DFT results

## amorphous InGaZnO4 of low density (4.75 g/cm³), In atom (neighbours O at 2.10, 2.11, 2.15, 2.19 and 2.22 Å; nearest metal Ga at 3.01 Å; 7.28 Å from the defect) at an O vacancy holding one H (charge 0; as H on metal; the missing O was bonded to 1 Ga and 3 Zn; nearest metals Ga at 1.6 Å, Zn at 1.8 Å, Zn at 2.2 Å, Zn at 3.7 Å and Zn at 3.8 Å)
LAK on r2SCAN geometries results
remark: not checked against measurements; a learned potential made the glass; the isotropic part lacks core polarization; this form is never the stable one in HSE06
A_iso(¹¹⁵In): 94.0 MHz
¹¹⁵In hyperfine coupling tensor principal component (smallest in magnitude): 92.0 MHz
intermediate-magnitude principal value of the ¹¹⁵In hyperfine tensor: 92.0 MHz
largest-magnitude principal value of the ¹¹⁵In hyperfine tensor: 99.0 MHz

## AlF* on Mo(110)
rev-vdW-DF2 results
shortest interfacial Al–Mo bond, adsorbate Al to surface Mo: 2.63 Å
d_Al–F of the adsorbed species: 1.66 Å

## gas-phase bond cleavage of the LuF cation yielding Lu + F⁺
ωB97M-V//ωB97X-D3(BJ) results
remark: not checked against measurements; includes a large, rough spin-orbit shift; an atom's spin-orbit lowering may be too small
fragmentation energy at 0 K: 17.49 eV

## aqueous cleavage of the Si-O bond of Si(CH3)-O at a corner of the cage Si4O6, whose other corners bear H (a cluster model of a low-k organosilicate) by water (helped by H3PO4), microsolvated by 3 additional H2O, c(etchant) = 1 mol/L, direct path without an adduct
r2SCAN-D4/SMD//B3LYP-D4 results
remark: this method missed its lab check
largest free energy barrier at 25 °C measured from the reactants or any preceding minimum: 67.3 kJ/mol
log₁₀(k_TST/s⁻¹) per bond (25 °C, [etchant] = 1 M): 1.0

## Br + Sr system (two neutral atoms in free space), lowest state found, E(AB) − E(A) − E(B)
scalar-relativistic MP2 results
remark: not checked against measurements
interatomic potential energy U(r) at r = 0.35 Å: 5739.2 eV
interatomic potential energy U(r) at r = 0.4 Å: 3972.5 eV
interatomic potential energy U(r) at r = 0.45 Å: 2858.4 eV
interatomic potential energy U(r) at r = 0.5 Å: 2134.7 eV
interatomic potential energy U(r) at r = 0.6 Å: 1153.2 eV
interatomic potential energy U(r) at r = 0.7 Å: 663.4 eV

## B + Ca system (two neutral atoms in free space), minimum-energy electronic state among those found
scalar-relativistic r2SCAN results
E(HOMO) at a distance of 0.1 Å: -3.55 eV
E(HOMO) at a distance of 0.125 Å: -3.60 eV
E(HOMO) at a distance of 0.15 Å: -3.70 eV
E(HOMO) at a distance of 0.2 Å: -3.82 eV
E(HOMO) at a distance of 0.25 Å: -3.79 eV
E(HOMO) at a distance of 0.3 Å: -3.73 eV

## reaction IrCp(CO)2* + O* → IrCp(CO)* + CO2* on Ir(211)
harmonic transition-state theory on optB88-vdW//rev-vdW-DF2 results
remark: the same calculation in rev-vdW-DF2 missed its lab check on barriers; a lower path, on which other bonds change too, may exist; only an estimate, as no saddle converged
log10 of the reverse rate coefficient in s⁻¹ per surface site at 300 °C, for unit coverages of the reacting species: 1.6

## conversion of surface-bound SiH2N(C(CH3)(NCH(CH3)2))(CH(CH3)2) to surface-bound SiHN(C(CH3)(NCH(CH3)2))(CH(CH3)2) plus one hydrogen adatom on the nickel/silicon-terminated (111) face of NiSi
RPBE//rev-vdW-DF2 results
remark: the surface itself rearranges
barrier height from the adsorbed reactant to the transition state: 0.26 eV

## hydroxyl-terminated α-Al2O3(0001) at a bridging OH coverage of 15.3 nm⁻², C atom (in C3H7Cl2Si; bonded to 3 H and C) of the adsorbed product of the step O-H* + Si(nPr)Cl3 → O-Si(nPr)Cl2* + HCl, coverage = 0.73/nm2
PBEsol ΔSCF on r2SCAN+rVV10 geometries results
remark: its lab check passed, but had no case like this; the product may have lower forms
binding energy Eb of the carbon 1s level with respect to the vacuum level of the surface without adsorbates (calibrated to one measured line): 289.05 eV

## aluminium antimonide (AlSb) (F-43m, #216), Zn dopant on an Al site (Zn_Al), charge state -1, free-carrier scattering neglected, defect concentration 1 × 10²⁰ cm⁻³
r2SCAN + T-matrix and Boltzmann transport results
remark: this method missed its lab check on dopants that give free carriers
lattice thermal conductivity at 300 K with defect scattering from the mass difference only: 50.4 W m-1 K-1

## aqueous cleavage of the Ti-N bond of Ti(OOH)(OH)2-NHTi(OH)3 (a cluster model of titanium nitride in peroxide) by HO2⁻ (keeping its O-O bond), extra explicit waters: 3, etchant: 1 M, path: new group binds to the metal first
ωB97M-V/C-PCM//B3LYP-D4 results
remark: this method missed its lab check; includes the metal's uptake of water; the metal may hold too few waters; forms with a further bridge, which can be much lower, were left out
fourth transition-state free energy with respect to infinitely separated reactants (titanium–nitrogen bond cleavage, 25 °C): -56.6 kJ/mol
Gibbs energy ΔG of the post-reactive complex relative to the reactants at infinite separation (25 °C): -130.5 kJ/mol

## gas-phase dissociation MgHEt⁻ → MgEt⁻ + H
ωB97M-V//ωB97X-D3(BJ) results
remark: not checked against measurements; the ion is at best metastable
fragmentation energy at 0 K: 2.14 eV

## diamond(111), with one H on each top C atom, band of the C-H stretch of CH bonded to three C (5 modes per cell) at the reacting site before the step C-H* + MoO2Cl2 → C-MoO2Cl* + HCl, 0.9 nm² cell
rev-vdW-DF2 results
ω_harm (intensity-weighted mean): 2848 1/cm

## β-gallia, S-vacancy pair (S_O–V_O), net charge 0, at the O lattice position having 3 Ga atoms 1.84 to 1.94 Å away
r²SCAN results
O Bader charge (mean of 2 atoms, 4.4 Å from defect centre): -1.31 e

## removal of one oxygen atom from an isolated IrO2(OH)2 molecule to leave IrO(OH)2
r2SCAN-D4//ωB97X-D3(BJ) results
remark: not checked against measurements
dissociation energy at 0 K: 3.69 eV

## Br atom transfer from adsorbed SiH2Br to the Si-terminated NbSi2(10-12) surface, leaving SiH2*
harmonic transition-state theory on rev-vdW-DF2 results
remark: this method missed its lab check on barriers; no saddle, as the path falls straight to the products
log10 of the forward rate coefficient in s⁻¹ at 200 °C: 10.5
log10 of the forward rate coefficient in s⁻¹ at 300 °C: 10.8
log10 of the forward rate coefficient in s⁻¹ at 400 °C: 11.1
log10 of the reverse rate coefficient in s⁻¹ per surface site at 300 °C, for unit coverages of the reacting species: 5.6